Calculated properties

compound, symmetry, case, method, remark, result
NbTe5, Cmcm, "isolated sheet, 1 layer", r2SCAN+D3(BJ), -, E_f -0.16 eV atom⁻¹
F6NbV, Fm-3m, "neutral F interstitial, 32-atom cell, from the pure elements", LDA, not the ground state; doubtful: it includes the strain energy of another functional's geometry, energy of formation -1.97 eV
Ge7Si3Sn2, Cm, -, PET-OMAD-S (machine-learned potential), -, bulk elastic modulus 63 GPa
As3Ga2In2Sb, Pmm2, "neutral Sb antisite on the Ga site (next to 2 As and 2 Sb), 32-atom cell, from the pure elements", HSE06, doubtful: it includes the strain energy of another functional's geometry, energy of formation 1.90 eV